Calculated properties

According to DFT (r2SCAN), a neutral Ti vacancy (site 2 of 3) in Ti5TaC5 (No. 2) (relative to the pure elements, supercell of 33 atoms) has a ΔEf of 6.96 eV. At the SevenNet-l3i5+D3(BJ) (machine-learned potential) level, a neutral Ag vacancy in AgAuAl2O4 (No. 187) (relative to the pure elements, supercell of 32 atoms) shows a ΔEf of 0.52 eV. According to PET-OMAD-S (machine-learned potential), a neutral Pd vacancy in Li2PdSb (F-43m) (32-atom cell, from the pure elements) has a ΔEf of 1.35 eV. At the BEEF-vdW level, a neutral S vacancy (site 3 of 4) in NbMoS2Se2 (No. 6) (relative to the pure elements, supercell of 24 atoms) (remark: doubtful: it includes the strain energy of another functional's geometry) shows a ΔEf of 3.21 eV. At the hybrid DFT (HSE06) level, a neutral He interstitial in MgTlO6I (No. 149) (relative to the pure elements, supercell of 27 atoms) (remark: doubtful: it includes the strain energy of another functional's geometry) shows a ΔEf of 0.80 eV. At the TM level, a neutral Al antisite on the Pu site in C15 PuAl2 (supercell size: 24 atoms, chemical potential limit: Pu-rich) (remark: doubtful) shows a ΔEf of 2.60 eV. At the DFT (r2SCAN) level, a neutral C vacancy (next to 3 Ta and 3 Ti) in Ta2Ti3C5 (No. 166) (relative to the pure elements, supercell of 40 atoms) shows a ΔEf of 1.03 eV. According to PET-OMat-S (machine-learned potential), a neutral Ti vacancy in Ti2CrCo (P4/mmm) (32-atom cell, from the pure elements) has a ΔEf of 3.35 eV. At the DFT (PBEsol) level, a neutral O vacancy in InPO4 (I41/amd) (36-atom cell, from the pure elements) shows a ΔEf of 4.36 eV. At the hybrid DFT (HSE06) level, a neutral S vacancy (next to 2 Mo and 1 W) in a sheet of WMoS2Te2 (36-atom cell, from the pure elements) shows a ΔEf of 3.47 eV. At the hybrid DFT (HSE06) level, a neutral Mo antisite on the vanadium site in V6MoAl (No. 200) (relative to the pure elements, supercell of 32 atoms) (remark: doubtful: it includes the strain energy of another functional's geometry) shows a ΔEf of -0.14 eV. At the DFT (r2SCAN) level, a neutral Pd vacancy in V6CoPd (Pm-3) (32-atom cell, from the pure elements) shows a ΔEf of 3.67 eV. At the SevenNet-l3i5 (machine-learned potential) level, a neutral N vacancy (next to 3 In and 3 Sc) in YSc3In2N6 (No. 164) (relative to the pure elements, supercell of 36 atoms) shows a ΔEf of 1.80 eV. At the DFT (PBEsol) level, a neutral O interstitial in Co3Pd (No. 123) (supercell size: 32 atoms, chemical potential limit: Co-rich) shows a ΔEf of 2.30 eV. At the DFT (PBEsol) level, a neutral Ni vacancy in Hf2TiNi4Si4 (Immm) (33-atom cell, from the pure elements) shows a ΔEf of 2.05 eV. According to DFT (PBEsol), a neutral P antisite on the Cu site (7-fold site) in La2Cu6P3 (No. 157) (relative to the pure elements, supercell of 33 atoms) has a ΔEf of 0.29 eV. According to vdW-DF2, a neutral As antisite on the Hf site in YHfCoAs2 (No. 186) (relative to the pure elements, supercell of 30 atoms) has a ΔEf of 2.59 eV. According to optB86b-vdW, a neutral Al vacancy (12-fold site) in CoAl6Si2 (No. 157) (relative to the pure elements, supercell of 27 atoms) (remark: doubtful: it includes the strain energy of another functional's geometry) has a ΔEf of 1.50 eV. According to r²SCAN+rVV10, a neutral Cu-on-Al antisite (8-fold site) in ScTiCu4Al2 (P4/mmm) (32-atom cell, from the pure elements) has a ΔEf of 1.02 eV. At the DFT (r2SCAN) level, a neutral Pt vacancy (next to 12 Mo) in WMo8Pt3 (P2/m) (24-atom cell, from the pure elements) shows a ΔEf of 4.11 eV. According to DFT (PBEsol), a neutral Sb vacancy in LaPt5Sb (No. 2) (relative to the pure elements, supercell of 42 atoms) has a ΔEf of 3.18 eV. According to r²SCAN+rVV10, a neutral C vacancy (site 3 of 3) in Ti6C5F (C2/m) (36-atom cell, from the pure elements) has a ΔEf of 2.08 eV. At the DFT (PBEsol) level, a neutral Li interstitial in CsVS2O8 (P-3) (36-atom cell, from the pure elements) shows a ΔEf of -1.76 eV. According to DFT (r2SCAN), a neutral Zr vacancy (site 1 of 2) in ordered Zr0.75Ti0.25N (No. 65) (relative to the pure elements, supercell of 32 atoms) has a ΔEf of 2.18 eV. According to DFT (LDA), a neutral La vacancy (next to 3 As, 3 Ge and 8 La) in La10Ge3As3 (No. 157) (relative to the pure elements, supercell of 48 atoms) (remark: doubtful: it includes the strain energy of another functional's geometry) has a ΔEf of 1.71 eV. According to vdW-DF2, a neutral native Ga interstitial in BaGaP2O8 (No. 12) (relative to the pure elements, supercell of 36 atoms) (remark: doubtful: it includes the strain energy of another functional's geometry) has a ΔEf of -4.08 eV. According to r²SCAN+rVV10, a neutral Se vacancy (site 1 of 2) in TiMoSeTe3 (No. 156) (relative to the pure elements, supercell of 36 atoms) has a ΔEf of 2.99 eV. According to optB88-vdW, a neutral O interstitial in Ga5AlN6 (No. 6) (relative to the pure elements, supercell of 24 atoms) (remark: doubtful: it includes the strain energy of another functional's geometry) has a ΔEf of 1.49 eV. According to OFR2, a neutral N vacancy in Ba4Zn4N (No. 139) (relative to the pure elements, supercell of 36 atoms) (remark: doubtful: it includes the strain energy of another functional's geometry) has a ΔEf of 1.39 eV. According to r²SCAN-L, a neutral Sb antisite on the Al site in Zr5AlSb3 (No. 193) (relative to the pure elements, supercell of 36 atoms) (remark: doubtful: it includes the strain energy of another functional's geometry) has a ΔEf of 0.12 eV. According to DFT (r2SCAN), a neutral O vacancy (site 1 of 2) in Ca2ZnO3 (Immm) (30-atom cell, from the pure elements) has a ΔEf of 5.92 eV. At the DFT (PBEsol) level, a neutral Zr vacancy (next to 3 C and 3 N) in Zr8C3N4 (No. 12) (relative to the pure elements, supercell of 30 atoms) shows a ΔEf of 6.89 eV.